Simulation summary

r2SCAN on HSE06 geometries run on sapphire (Al2O3), fluorine atom occupying an oxygen lattice site paired with a magnesium atom occupying an aluminum lattice site, charge -1, spin 1/2, about C1 symmetry, nucleus: Al with 5 O at 1.83 to 2.04 Å, with the most spin (remark: this charge is never the stable one) finished: ²⁷Al quadrupolar coupling constant = -7.88 MHz, spin density integrated over the atom's Voronoi cell = 0.291 electrons
DD-PBE0 on HSE06 geometries run on w-AlN, scandium atom occupying an aluminum lattice site paired with a missing aluminum atom, charge -2, spin 1/2, about C1 symmetry, nucleus: Al with 4 N at 1.87 to 1.90 Å, 1.87 Å from the atom with the most spin, the higher in isotropic coupling's size of 2 such finished: ²⁷Al quadrupolar coupling constant = 3.87 MHz, spin density integrated over the atom's Voronoi cell = 0.001 electrons